Q: What does r²SCAN+SOC give for La₆Ge₂RuS₁₄ (P3)?
A: The r2SCAN+SOC band gap is 1.48 eV.